Calculations on ordered In0.5Ga1.5O3 (R3) with GGA-PBE yield an energy of mixing from Ga2O3 and In2O3 in the R-3c structure of 21.69 meV/atom.